ωB97X-D3(BJ) predicts that the reactant complex of the gas-phase ligand exchange TaBr5 + SiH(CH3)3 → TaHBr4 + SiBr(CH3)3 (singlet) has a separation of the silicon and bromine atoms between which the reaction forms a bond of 3.72 angstrom and a Mayer bond order (MBO) of the Si–Br bond created during the reaction of 0.00.
ωB97X-D3(BJ) gives the reactant complex (RC) for the ligand-exchange reaction SiBr4 + Al(C2H5)3 → SiBr3CH2CH3 + Al(C2H5)2Br in the gas phase (singlet) an interatomic distance R(Si-Br) for the bond cleaved during the reaction of 2.21 angstrom, a Si-Br Mayer bond order (bond broken by the reaction) of 1.12, an interatomic distance R(Al-C) for the bond cleaved during the reaction of 1.97 angstrom, an Al-C Mayer bond order (bond broken by the reaction) of 1.04, a separation of the silicon and carbon atoms between which the reaction forms a bond of 3.97 angstrom and a Mayer bond order (MBO) of the Si–C bond created during the reaction of 0.00.
ωB97X-D3(BJ) predicts that the pre-reactive complex for the protonolysis reaction SiBr(OH)3 + H2O → Si(OH)4 + HBr in the gas phase (singlet) has an interatomic distance R(Si-Br) for the bond cleaved during the reaction of 2.23 angstrom, a Si-Br Mayer bond order (bond broken by the reaction) of 1.09, an interatomic distance R(H-O) for the bond cleaved during the reaction of 0.97 angstrom, a H-O Mayer bond order (bond broken by the reaction) of 0.98, a separation of the silicon and oxygen atoms between which the reaction forms a bond of 3.25 angstrom and a Mayer bond order (MBO) of the Si–O bond created during the reaction of 0.07.